InGaO$_{3}$ (space group R$\bar{3}$) by HSE06@PBE -> theoretical minimum direct band gap 3.151 eV; vs expt.: InGaO3 (β-Ga2O3 type, C2/m): band gap 3.3 eV (approximate)